Simulation summary

Within hybrid DFT (HSE06), the (100) surface plane of Hg3Te4Zn (I-42m) (film 6.4 angstroms in thickness) (remark: doubtful: the cells may differ in a second way, such as a distortion that only some of them made, so their differences needn't come from the stated change) is found to have a conduction band minimum below the vacuum level of 4.05 eV. Within DFT (r2SCAN), the (001) surface plane of γ-MnO2 (C2/m) (film 19.6 angstroms in thickness) (remark: not the ground state) is found to have a maximum atom-resolved spin moment of 2.684 μ_B. Within r²SCAN+rVV10, Mo at the Sn position (3-fold site) in O4Sn3 (P21/c) (1/12 substitution) is found to have a ΔE_sub of 2.93 eV. Within DFT (PBEsol), Zn at the Al position (8-fold site) in Al3Co2Ti (P4/mmm) (1/12 substitution) is found to have a DOS near E_F (about ±0.4 eV) of 0.622 states/eV per atom. Within DFT (r2SCAN), the (001) surface plane of Ge2Pd3Pt (C2/c) (film 7.6 angstroms in thickness) is found to have a DOS near E_F (about ±0.2 eV) of 0.365 states/eV per atom. The (10-10) surface plane of Au2CNV4 (P-3m1) (film 5.0 angstroms in thickness) was studied in PBEsol+DMFT, where its calculated energy band gap equals 0.00 eV. Within DFT (r2SCAN), CoCu6 (R-3) is found to have a DOS near E_F (about ±0.4 eV) of 0.382 states/eV per atom, a spin polarization near the Fermi level of -24.12 % and a maximum atom-resolved spin moment of 1.892 μ_B. The (110) surface plane of Al5Ni3Pt2 (P4/mmm) (film 4.2 angstroms in thickness) was studied in HISS, where its workfunction equals 5.00 eV. Within HSE06+D3(BJ), a neutral I self-interstitial in I (Cmcm) (32-atom supercell) is found to have a calculated HOMO-LUMO gap of 0.000 eV. Within vdW-DF-cx, Ag4CaSr3 (P4/mmm) is found to have a DOS near E_F (about ±0.4 eV) of 0.692 states/eV per atom. Within DFT (LDA), the (11-20) surface plane of AsBaO6Sb (P312) (film 5.1 angstroms in thickness) is found to have a conduction band minimum below the vacuum level of 4.36 eV. SrRh2Bi2 (P21/m) was studied in LDA (VWN), where its DOS near E_F (about ±0.2 eV) equals 0.644 states/eV per atom. Within DFT (r2SCAN), the (001) surface plane of wolframite-type FeMoO4 (P2/c) (film 9.8 angstroms in thickness) is found to have a workfunction of 5.69 eV. The (110) surface plane of AuPdSc2 (P4/mmm) (film 9.4 angstroms in thickness) was studied in MS-PBEl (remark: doubtful: it includes the strain energy of another functional's geometry), where its E_surf equals 1.24 J m⁻². Within DFT (PBEsol), the (10-11) surface plane of CuPt4 (R-3m) (film 7.1 angstroms in thickness) is found to have an E_surf of 2.18 J m⁻². The (10-10) surface plane of Al3Ge2PtY3 (P-62m) (film 6.0 angstroms in thickness) was studied in r²SCAN+D3(BJ)+SOC, where its DOS near E_F (about ±0.2 eV) equals 0.292 states/eV per atom.